Computed values

At the rev-vdW-DF2 level, the band of the Si-H stretch of SiH bonded to two N and O (one mode per cell) at the reacting site after the step O-SiMe3* + SiH(NMe2)3 → O-SiH(NMe2)2* + SiMe3(NMe2) (earlier: SiMe3(NMe2) binds at O-H and loses NMe2 as HNMe2) on α-cristobalite SiO2(101) with 4.9 single silanols per nm² (1.6 nm² cell) (remark: such values missed their lab check in r2SCAN+rVV10; the product may have lower forms) shows a harmonic frequency of 2195 1/cm.